bare Ru(0001) versus amorphous SiO2 with 4.1 OH per nm², initial uptake of (1,3-cyclohexadiene)(p-cymene)ruthenium after the inhibitor acetylacetone (enol) (100 Pa; a full layer wherever it stays), precursor at 10 Pa
functional: transition-state theory on r2SCAN+rVV10 (no better than guessing on published processes)
remark: this method missed its lab check on sticking probabilities; first steps on ideal surfaces, not a film's selectivity; one patch of a glass that a learned potential made; the limits are for a further step that takes 1 s or no time; the slab has a lower form; this approach missed its lab check on selectivity; uptake on Ru(0001) is rough; uptake on SiO2 may be too low
lower limit of log_10[R_uptake(Ru(0001))/R_uptake(SiO2)] at 150 °C: -15.0
lower limit of log_10[R_uptake(Ru(0001))/R_uptake(SiO2)] at 250 °C: -12.1
lower limit of log_10[R_uptake(Ru(0001))/R_uptake(SiO2)] at 350 °C: -10.1
upper end of the range of log10(rate on Ru(0001) / rate on SiO2) for uptake at 150 °C: -9.2
upper end of the range of log10(rate on Ru(0001) / rate on SiO2) for uptake at 250 °C: -4.9
upper end of the range of log10(rate on Ru(0001) / rate on SiO2) for uptake at 350 °C: -1.9